Simulation summary

At the r²SCAN level, the (010) face of Bi3NbO7 (space group C222_1, No. 20) (top layer O (out of 4 O), then 2 Bi, 3 O (out of 4 O) and 2 O) shows an outer atoms move out from slab middle (O) of -0.49 Å.

According to r²SCAN, the (010) surface of Nb5Ga (space group Cmmm) (ending in NbGa over Nb and, on the other side, ending in Nb over Nb and Nb) has a mean surface energy of 1.96 J/m² and a mean tensile surface stress averaged over directions of 2.8 N/m.

At the r²SCAN level, the (103) face of DyCu2Ge2 (space group I4/mmm, No. 139) (top layer Cu, then Ge) shows a surface energy of 1.06 J/m2.

According to r²SCAN, the (001) surface of Zr3Cr2Ga6 (space group Pmmn) (ending in 2 Ga over 2 Zr, 2 Ga and Zr) has a tensile surface stress averaged over directions of 0.3 N/m.

According to r²SCAN, the (001) face of Ti2Ni2GaSb (space group I-42d, No. 122) (top layer half a layer of Ni, then Ti, from the bulk band edges) has an electron affinity of 3.85 eV.

At the r2SCAN with HSE06 band edges level, a N substitutional on O in spinel zinc gallium oxide (space group Fd-3m, No. 227) shows a transition level above valence band (0/-1) of 2.08 eV and a transition level below conduction band (0/-1) of 2.31 eV.

According to r²SCAN, the (110) face of L21 ScNi2Sn (top layer ScNi2Sn, then ScNi2Sn) has an outer atoms move out from slab middle (Sc) of 0.09 Å, an outer atoms move out from slab middle (Ni) of -0.18 Å and an outer atoms move out from slab middle (Sn) of 0.08 Å.

At the r2SCAN with HSE06 band edges level, a missing As atom in CuGa3As2Se2 (space group P-4m2, No. 115) (remark: further charges may be stable) shows a transition level above valence band (+1/-1) of 0.40 eV and a transition level below conduction band (+1/-1) of 0.57 eV.

At the r2SCAN with HSE06 band edges level, a H interstitial defect in SrZnPF (space group P4/nmm, No. 129) (growth conditions giving the lowest defect formation energy) shows a formation energy with Fermi level at valence band top (charge +1) of 0.70 eV and a formation energy with Fermi level at valence band top (charge -1) of 3.63 eV.

According to r²SCAN, the (010) face of ZrAuZnSn (space group Pmmm, No. 47) (top layer ZrZn, then AuSn) has a work function of 3.73 eV.

According to HSE06, a N substitutional on O in Sr6Sc2Al4O15 (space group C2, No. 5) (4c (0.24, 0.3, 0.23)) has a transition level above valence band (+1/0) of 1.30 eV, a transition level below conduction band (+1/0) of 4.48 eV, a transition level above valence band (0/-1) of 2.37 eV and a transition level below conduction band (0/-1) of 3.40 eV.

At the r²SCAN level, the (001) surface of YSc3O6 (space group P21/m) (ending in O over ScO, from the bulk band edges) shows an electron affinity of 2.61 eV.